First-principles data

crystal & symmetry & method & result \\
\hline
double perovskite NaLa₂IrO₆ & - & DFT-r2SCAN & maximum phonon wavenumber 680 cm-1; mean vibrational frequency 307 cm-1; Debye temperature θ_D from the average phonon frequency 589 K; largest phonon DOS gap 69 cm-1; ZPVE 57.1 meV per atom; specific heat at constant volume at 298 K 0.344 kJ/(kg K) \\
Nd₃MnGaS₇ & P6₃ & DFT-r2SCAN & maximum phonon wavenumber 392 cm-1; highest LO phonon frequency at Γ 392 cm-1; mean vibrational frequency 191 cm-1; Debye temperature θ_D from the average phonon frequency 366 K; largest phonon DOS gap 42 cm-1; ZPVE 35.5 meV per atom \\
SrLaNiRuO₆ & Pc & r2SCAN+U & maximum phonon wavenumber 716 cm-1; highest LO phonon frequency at Γ 715 cm-1; mean vibrational frequency 317 cm-1; Debye temperature θ_D from the average phonon frequency 607 K; largest phonon DOS gap 67 cm-1; ZPVE 58.9 meV per atom \\
Cs₂VO(P₂O₇) & Pnma & r2SCAN+U & maximum phonon wavenumber 1257 cm-1; highest LO phonon frequency at Γ 1256 cm-1; mean vibrational frequency 434 cm-1; Debye temperature θ_D from the average phonon frequency 833 K; largest phonon DOS gap 142 cm-1; ZPVE 80.7 meV per atom \\